Calculated properties

| Formula | Space group | Method | Result |
|---|---|---|---|
| tetragonal Ag2EuCsTe4 | P4mm | r²SCAN+rVV10 | site-resolved magnetic moment (Eu) 6.80 μB |
| orthorhombic TcRb2O4 | Pnma | DFT (r2SCAN) | site-resolved magnetic moment (Tc) 0.41 μB |
| monoclinic CeKP4O12 | P2_1 | r²SCAN+U | site-resolved magnetic moment (Ce) 0.95 μB |
| triclinic CuAgCa2F8 | P-1 | DFT (r2SCAN) | site-resolved magnetic moment (Ag) 0.58 μB; site-resolved magnetic moment (Cu) -0.76 μB |
| monoclinic RhCuLi2O4 | P2/m | r²SCAN+U | site-resolved magnetic moment (Cu) 0.59 μB; site-resolved magnetic moment (Rh) -0.49 μB |
| triclinic FeCsSbF6 | P1 | r²SCAN+U | site-resolved magnetic moment (Fe) 3.36 μB |
| monoclinic BiRhCa4 | C2/c | DFT (r2SCAN) | site-resolved magnetic moment (Rh) 0.05 μB |
| Mn5FeCo6 | Cmmm | DFT (r2SCAN) | site-resolved magnetic moment (Fe) 3.00 μB |
| orthorhombic In6Zr5Y | Immm | DFT (r2SCAN) | site-resolved magnetic moment (Y) 0.20 μB |
| tetragonal Ga3Ni12Ti | P4/mmm | DFT (r2SCAN) | site-resolved magnetic moment (Ti) -0.11 μB |
| tetragonal W2Gd2O7 | I4_1/a | r²SCAN+U | site-resolved magnetic moment (Gd) 6.85 μB; site-resolved magnetic moment (W) 0.97 μB |
| trigonal CoS2O6F2 | P-3 | r²SCAN+U+rVV10 | site-resolved magnetic moment (Co) 2.65 μB |
| tetragonal Rh2NiCr | P4/mmm | DFT (r2SCAN) | site-resolved magnetic moment (Cr) 2.67 μB; site-resolved magnetic moment (Ni) -0.89 μB; site-resolved magnetic moment (Rh) -0.62 μB |
| orthorhombic NiFe2 | Pnma | DFT (r2SCAN) | site-resolved magnetic moment (Ni) 0.79 μB |
| mitscherlichite (K2CuCl4·2H2O) | - | DFT (r2SCAN) | site-resolved magnetic moment (Cu) 0.67 μB |
| NiIrAsO6 | P-31c | r²SCAN+U | site-resolved magnetic moment (Ni) 1.70 μB; site-resolved magnetic moment (Ir) -0.72 μB; site-resolved magnetic moment (O) -0.11 μB |